DFT results

At the hybrid DFT (HSE06) level, Si substituting for C (Si_C) in CCsFO3Pb (P-6m2) (substituted fraction x = 1/6) (remark: doubtful: the cell's symmetry or starting geometry may have kept it from a lower structure) shows an average nearest-neighbor distance at the 3-coordinate dopant site of 1.561 Å and a relative change in mean atomic volume of 2.582 %.
According to PET-MAD-S 1.6 (machine-learned potential), a neutral Sn-on-Nb antisite (Sn_Nb) in Nb2SnTi (P4_2/mmc) (32-atom cell, μi = μi(pure element)) has a defect formation energy of 0.50 eV.
At the DFT-PBEsol level, a (010)-oriented slab of CKNS (thickness ≈ 13 Å, Te substituted for the outermost S) shows an E_vac − E_VBM of 5.57 eV.
At the DFT (r2SCAN) level, actinium oxychloride(100) (P4/nmm) (4.2 Å slab) shows a calculated Eg of 4.88 eV.
According to DFT (r2SCAN), ZrSc5Fe4Cu2 (I4/mmm) (remark: doubtful: the average over energy may be far from the value at the Fermi level itself, and can even change the other way) has an average DOS within approximately ±0.4 eV of the Fermi level of 0.570 states/eV per atom.
At the hybrid DFT (HSE06) level, Ge2Pt3 (Cmcm) shows an average DOS within approximately ±0.4 eV of the Fermi level of 0.305 states/eV per atom.
According to PBEsol+DMFT, a neutral Mn vacancy (V_Mn) in Mg3MnN3 (Cmcm) (28 atoms/cell) has a largest screened d-shell local moment in the paramagnetic phase of 1.634 μ_B and a largest unscreened (instantaneous) d-shell local moment of 2.244 μ_B.
According to DFT-PBEsol, Ag3Au2(10-11) (R-3m) (9.9 Å slab) has an electron work function of 4.70 eV.